DFT results

1. PbLuCuSe₃ in Pnma, No. 62, temperature: 300: Boltzmann equation in r2SCAN mean phonon Γ/ω at room temperature (r2SCAN BTE) 8.97 %
2. Al2GeTe in P-4m2: HSE06 calculated E_gap 1.0 eV
3. MgFeH₃ in Pm3̄m, No. 221, (221)-oriented surface: r2SCAN surface energy 1.0 J m-2
4. TmTa₅B₁₂ in Pmmm, No. 47: isotropic Eliashberg theory in PBEsol T_c (isotropic Migdal–Eliashberg) 3.7 K
5. SrZn₂(AsO₄)₂ in P2₁/c, No. 14: r2SCAN G 21 GPa, modulus of elasticity in tension 56 GPa
6. Be₅O₂N₂ in P6₃/mmc, No. 194, (101̄0)-oriented surface: r2SCAN surface energy 1.5 J m-2
7. HfNbN₂ in P6₃/mmc, No. 194: r2SCAN bulk modulus B_0 294 GPa
8. Na₅Ca₃SbN in P4mm, No. 99: r2SCAN mass density 2.12 g/cc, energy above the convex hull of competing phases 44 meV per atom, atomisation energy per atom 2.51 eV/atom, N(E_F) 0.26 per eV per atom
9. NiAlO₂ in P2₁/m, No. 11: r2SCAN+U bulk modulus B_0 177 GPa
10. HfSiOTe₃ in Cmmm, No. 65: r2SCAN, of the electrons alone, at long wavelengths Δn 0.218, index of refraction 2.956
11. UWO₆ in R3̄, No. 148: r2SCAN+U ion-clamped dielectric constant 6.41, lowest optic-mode frequency ω_opt,min 97 cm⁻¹, highest Γ-point phonon frequency including LO–TO splitting 956 cm⁻¹, maximum principal refractive index n_max 2.56, largest principal value of Z*(W) 11.51 e
12. CsGe₈H in P2/m, No. 10: HSE06 with independent particles independent-particle optical dielectric constant from the HSE06 band structure 11.64, HSE06 absorption coefficient at 193 nm 157.68 per μm
13. ZnMo2F8 in P-1: r2SCAN+U mass density 4.33 g/cc, energy above the convex hull of competing phases 65 meV per atom
14. cubic tin(II) telluride: HSE06 with spin-orbit coupling where it matters, at 300 K HSE06 hole DOS mass 0.11 mₑ
15. K₂MgTe₂ in Cmc2₁, No. 36: r2SCAN+rVV10 hydrostatic charge constant (d_h) 4.3 pC/N, minimum principal piezoelectric strain coefficient for a field along the polar axis -9.9 pC/N, highest piezoelectric charge constant in shear 24.0 pC/N, max. thickness-shear k² 6.1 %
16. strontium molybdate (SrMoO₄) in P2₁/c, No. 14: r2SCAN+U four-phonon contribution to the total scattering rate of heat-carrying phonons at room temperature (BTE, r2SCAN+U) 27.7 %